Calculations on Cu3SbS4 (P-43m) (uniaxially strained by +1.2% along [111]) with optB88-vdW yield a density of states within about 0.2 eV of the Fermi level of 0.402 states/eV per atom, an energy relative to the unstrained cell of 0.643 meV/atom and a uniaxial stress, positive in tension of 0.826 GPa.
Calculations on Ti2AlN (R-3m) with DFT-PBEsol yield an energy of formation of -1.23 eV per atom.